According to PBEsol (partly with r2SCAN force constants) + T-matrix and Boltzmann transport, Sn on Si's site in 3C-SiC [F-43m] (neutral, 1e20 defects/cm³) (remark: the same calculation in r2SCAN missed its lab check; from a small supercell, whose images affect the defect strongly) has a mean phonon-defect scattering rate τ⁻¹ at 2 THz from the force-constant perturbation V_K alone of 0.015 ns⁻¹, a mean phonon-defect scattering rate τ⁻¹ at 3 THz from the force-constant perturbation V_K alone of 0.11 ns⁻¹, a mean phonon-defect scattering rate τ⁻¹ at 4 THz from the force-constant perturbation V_K alone of 0.54 ns⁻¹, a mean phonon-defect scattering rate τ⁻¹ at 6 THz from the force-constant perturbation V_K alone of 7.9 ns⁻¹, a mean phonon-defect scattering rate τ⁻¹ at 8 THz from the force-constant perturbation V_K alone of 50 ns⁻¹ and a mean phonon-defect scattering rate τ⁻¹ at 12 THz from the force-constant perturbation V_K alone of 14 ns⁻¹.